{"formula": "Al1 Se1", "sg": "No. 225", "xc": "HSE06", "mean atomic volume [A^3/atom]": 20.0}
{"formula": "As2 Nb1 Sn2 Ti1", "sg": "No. 99", "case": "+4.5% biaxial strain parallel to (001), zero out-of-plane strain", "xc": "AM05", "density of states within about 0.2 eV of the Fermi energy [states/eV per atom]": 0.432}
{"formula": "Ba4 Hf3 O10", "sg": "No. 139", "case": "-2% strain applied along the [001] axis", "xc": "r2SCAN", "E_strained − E_unstrained [meV per atom]": 4.896, "stress along the uniaxial loading direction (positive for tension) [GPa]": -4.999}
{"formula": "SrMg2Hg2", "sg": "I4/mmm", "case": "+2.4% biaxial strain in the (100) plane", "xc": "HSE06", "mean atomic volume [A^3/atom]": 26.9}
{"formula": "Al2 Au5 Ca2", "sg": "No. 123", "case": "biaxial ε∥ = -1%, (100) plane", "xc": "PBEsol", "remark": "doubtful", "density of states within about 0.2 eV of the Fermi energy [states/eV per atom]": 0.419}
{"formula": "Co8 Ru1", "sg": "No. 139", "xc": "LDA", "density of states within about 0.2 eV of the Fermi energy [states/eV per atom]": 1.720, "degree of spin polarisation around EF [%]": -12.59, "max. atomic spin moment ms [μB]": 1.398}
{"formula": "Fe1 Pd7", "sg": "No. 139", "xc": "HSE06", "calculated VBM–CBM gap [eV]": 0.00}
{"formula": "Sn2PtS3Se3", "sg": "P3m1", "case": "at 3 GPa", "xc": "CAM-B3LYP", "remark": "doubtful: the step to a band edge, which was taken from another method's bands, may not hold here", "calculated VBM–CBM gap [eV]": 3.17}
{"formula": "AuInSn4", "sg": "I-4m2", "xc": "r2SCAN", "heat of formation [eV per atom]": 0.08}
{"formula": "Sc6FeAg2", "sg": "Amm2", "case": "-0.8% biaxial strain in the (010) plane", "xc": "PBEsol", "mean atomic volume [A^3/atom]": 20.0}
{"formula": "C13H11Br2N2Sb", "sg": "No. 8", "case": "biaxial ε∥ = -0.8%, (001) plane", "xc": "PBEsol", "remark": "doubtful", "electron band mass [m₀]": 3.32}
{"formula": "Ce3 La3 Mg1 Sn1", "sg": "No. 115", "case": "biaxial ε∥ = +3%, (110) plane", "xc": "SevenNet-l3i5 (machine-learned potential)", "mean atomic volume [A^3/atom]": 31.4}
{"formula": "FeRh2S4", "sg": "P-1", "xc": "r2SCAN", "net magnetic moment μ [μB/atom]": 0.00}
{"formula": "Ge2 La1 Ni2 Ti1", "sg": "No. 164", "xc": "SevenNet-l3i5 (machine-learned potential)", "heat of formation [eV per atom]": -0.79}
{"formula": "cabriite (Pd2CuSn)", "xc": "r2SCAN", "reflectance R at λ = 589 nm [%]": 63.08, "index of refraction at 589 nm": 2.386, "imaginary part of the refractive index at 589 nm": 3.793, "index of refraction at 193 nm": 1.410, "imaginary part of the refractive index at 193 nm": 1.808}
{"formula": "Zr3MoRu2Si3", "sg": "Amm2", "case": "-0.5% uniaxial strain along [001]", "xc": "PBEsol", "E_strained − E_unstrained [meV per atom]": 0.394, "stress along the uniaxial loading direction (positive for tension) [GPa]": -1.375}
{"formula": "Ag2 Cr1 Pt9", "sg": "No. 123", "case": "AFM, alternating (110) planes", "xc": "r2SCAN", "mean atomic volume [A^3/atom]": 15.4}
{"formula": "Co1 W2", "sg": "No. 63", "xc": "r2SCAN", "mean atomic volume [A^3/atom]": 14.0}
{"formula": "As3 Bi1 Se6", "sg": "No. 11", "xc": "LDA", "calculated VBM–CBM gap [eV]": 0.43}
{"formula": "As1 In1 P1 Sb1", "sg": "No. 160", "xc": "r2SCAN+rVV10", "remark": "doubtful: the cells may differ in a second way, such as a distortion that only some of them made, so their differences needn't come from the stated change", "density of states within about 0.2 eV of the Fermi energy [states/eV per atom]": 0.135}
{"formula": "Se8 Sn3 Ta1", "sg": "No. 164", "xc": "rev-vdW-DF2", "mean atomic volume [A^3/atom]": 25.3}
{"formula": "Cu4Sn", "sg": "R-3m", "xc": "HSE06", "heat of formation [eV per atom]": 0.25}
{"formula": "In7AlSb8", "sg": "Amm2", "xc": "r2SCAN", "a-axis lattice constant [Å]": 9.204, "b-axis length [Å]": 9.208, "c [Å]": 12.99, "ρ [g/cm^3]": 5.446, "mean nearest-neighbour (NN) spacing [Å]": 2.784}
{"formula": "Br2 H1 Tl1", "sg": "No. 140", "xc": "HSE06", "electron band mass [m₀]": 0.32}
{"formula": "Br6 K2 Ta1", "sg": "No. 225", "xc": "SCAN", "remark": "doubtful: it includes the strain energy of another functional's geometry", "heat of formation [eV per atom]": -1.53}
{"formula": "Ir7 Sn1", "sg": "No. 225", "xc": "LDA", "K0 [GPa]": 354}
{"formula": "In1 Ir1 Rh6", "sg": "No. 123", "case": "+1.5% strain applied along the [001] axis", "xc": "r2SCAN", "reflectance R at λ = 589 nm [%]": 77.04, "index of refraction at 589 nm": 2.506, "imaginary part of the refractive index at 589 nm": 5.601, "index of refraction at 193 nm": 0.930, "imaginary part of the refractive index at 193 nm": 1.924}
{"formula": "Al1 Cu1 W1", "sg": "No. 74", "xc": "PBEsol", "mean atomic volume [A^3/atom]": 13.2}
{"formula": "Mg3 Se2 Sn1 Te2", "sg": "No. 160", "case": "biaxial ε∥ = +2.4%, (11-20) plane", "xc": "PET-MAD-S 1.6 (machine-learned potential)", "E_strained − E_unstrained [meV per atom]": 8.152, "average in-plane normal stress (+ tensile, − compressive) [GPa]": 1.937}
{"formula": "Ta1 Ti3 V6 W2", "sg": "No. 160", "xc": "r2SCAN", "density of states within about 0.4 eV of the Fermi energy [states/eV per atom]": 1.513}
{"formula": "Al1 Nd1 Zn1", "sg": "No. 189", "xc": "SevenNet-l3i5 (machine-learned potential)", "mean atomic volume [A^3/atom]": 22.1}
{"formula": "O3 V1 Zn1", "sg": "No. 15", "case": "ferromagnetic", "xc": "r2SCAN", "heat of formation [eV per atom]": -2.24}